DFT results

| crystal | system | method | nearest surface Ni distance from adsorbate Si [Å] | nearest surface Ni distance from adsorbate H [Å] | C–H bond distance in the adsorbate [Å] | C–Si bond distance in the adsorbate [Å] | Si–H bond distance in the adsorbate [Å] |
|---|---|---|---|---|---|---|---|
| SiH2CH3 adsorbed on Ni-terminated δ-Ni2Si(100) (axes b < a < c) precovered with 22.9 Ni per nm² | supercell area of 1.05 nm² | rev-vdW-DF2 | 2.24 | 1.58 | 1.10 | 1.88 | 1.71 |